Calculated properties

At the hybrid DFT (HSE06) level, rocksalt ZrN [#225] ([001], [110] shear strain component = +6.75%) (remark: without LO-TO splitting) shows a highest optical phonon frequency at Γ of 514 cm^-1.